| compound | space group | case | theory | remark | base-10 logarithm of the sodium tracer diffusivity D* (or its upper bound) at 600 K and 2% vacancies on the Na sublattice, by MD using a universal MLIP [cm²/s] | base-10 logarithm of the sodium ion conductivity (or its upper limit) at 600 K with 2% vacancies on the sodium sublattice from molecular dynamics using a universal machine-learning potential [S/cm] |
|---|---|---|---|---|---|---|
| sodium aluminium sulfate (NaAl(SO4)2) | #12 | element: Na, temperature: 600, vacancies: 2 | PET-MAD, by classical dynamics | an upper limit | -7.26 | -2.94 |